First-principles data

TlInS2 [R-3m] was studied in HSE06 hybrid DFT, where its theoretical energy band gap equals 1.29 eV. As measured, TlInS2 (C2/c) has a band gap of 2.2 eV (indirect).